First-principles data

## In5S7 in C2/m, no. 12
PBEsol results
lowest optical phonon at the zone centre (negative if imaginary): 16.99 cm⁻¹

## MoSn5 in I4/mcm, no. 140
PET-OMat-S (machine-learned potential) results
lowest optical phonon at the zone centre (negative if imaginary): 44.23 cm⁻¹

## VTaC2 in C2/m, no. 12
PBEsol results
lowest optical phonon at the zone centre (negative if imaginary): -77.75 cm⁻¹

## YRuRhSn in F-43m, no. 216
PBEsol results
lowest optical phonon at the zone centre (negative if imaginary): 161.8 cm⁻¹

## Rb2CuAuCl6 in I4/mmm, no. 139
PET-OMat-S (machine-learned potential) results
lowest optical phonon at the zone centre (negative if imaginary): 14.88 cm⁻¹

## ScPd2AgGa2 in P-3m1, no. 164
MACE-MPA-0 (machine-learned potential) results
lowest optical phonon at the zone centre (negative if imaginary): 65.53 cm⁻¹

## CaPtAl2 in R3m, no. 160
PBEsol results
lowest optical phonon at the zone centre (negative if imaginary): 129.9 cm⁻¹

## Mo2GaB in P6_3/mmc, no. 194
PBEsol results
lowest optical phonon at the zone centre (negative if imaginary): 92.41 cm⁻¹